According to r2SCAN+U, iron(III) iodide (R-3c) has a maximal altermagnetic spin-splitting energy of 0.24 eV, an average altermagnetic (AM) splitting of opposite-spin bands of 0.035 eV and an energy gain of the most stable altermagnetic configuration over the lowest non-altermagnetic one of 27.3 meV per magnetic atom.